Simulation summary

Within PBEsol, Ti₅Ni₃ [P4/mmm, no. 123] is found to have a B0 of 155 GPa.
Within PBEsol, CsAg₂Cl₂I [P2₁/m, no. 11] is found to have a B0 of 11 GPa.